First-principles data

| compound | space group | case | theory | result |
|---|---|---|---|---|
| TaW2B6 | R-3m | -1.5% uniaxial strain along [11-20] | LDA | DOS within ~0.2 eV of EF 0.307 states/eV per atom |
| ThSiSe | I4/mmm | +3% shear deformation between [110] and [001] | PBEsol | DOS within ~0.2 eV of EF 0.168 states/eV per atom; strain energy 3.874 meV atom⁻¹; shearing stress (τ) 1.815 GPa |
| 1T-VS2 | P-3m1 | - | r²SCAN+D3(BJ)+SOC | DOS within ~0.2 eV of EF 0.330 states/eV per atom; largest local spin magnetic moment μ_spin 1.136 Bohr magnetons; maximum magnitude of the site-projected orbital moment 0.018 Bohr magnetons |
| Al-Zr-In compound AlZrIn6 | P4/mmm | - | HSE06 | DOS within ~0.2 eV of EF 0.385 states/eV per atom |